Calculated properties

| Compound | Symmetry | Case | observed | Functional | E_form [eV per atom] |
|---|---|---|---|---|---|
| orthorhombic SrIBr | Pnma | - | - | r²SCAN+rVV10 | -2.2 |
| monoclinic CuPS | Cm | - | - | HSEsol | -0.3 |
| hexagonal CaCuP | P6₃/mmc | - | - | r²SCAN+rVV10 | -1.0 |
| LiAgB2O4 | P21 | - | - | r²SCAN+rVV10 | -2.1 |
| tetragonal LaAgTi₂O₆ | P4/mmm | - | - | DFT-HSE06 | -2.9 |
| hexagonal HfZrS₂ | P-6m2 | without spin polarization | - | DFT-r2SCAN | -1.8 |
| O3-type KCrO₂ | - | - | - | r²SCAN+U | -2.1 |
| monoclinic Hg₂AuGaO₄ | P2/m | - | - | DFT-r2SCAN | -0.7 |
| rhombohedral SrGeF₆ | R-3 | - | - | DFT-HSE06 | -3.2 |
| orthorhombic CaAlNb₂O₆ | Imm2 | - | - | DFT-r2SCAN | -3.0 |
| orthorhombic TlCuTiS₃ | Pnma | - | - | DFT-r2SCAN | -1.0 |
| orthorhombic Ni₂Ge | Pnma | without spin polarization | Ni2Ge (Pnma): formation enthalpy = -26.3 kcal/mol (298 K) | DFT-r2SCAN | -0.3 |